First-principles data

Ta₂AlTiO₈ (I4̄, No. 82) by HSE06 -> magnetization M 0.08 Bohr magnetons per atom
AgHBr₂ (I4/mcm, No. 140) by LDA -> lowest q = 0 optical phonon frequency ν_opt (minus sign if imaginary) -34.36 cm^-1
Mn₂CrMgB₄ (Pmmm, No. 47) by LDA -> calculated energy band gap 0.00 eV
Sc6AlSn (P4/mmm), +3% shear strain between [001] and [100] by MACE-MPA-0 (machine-learned potential) -> total energy per atom referenced to zero strain 3.240 meV atom⁻¹, shear stress 1.530 GPa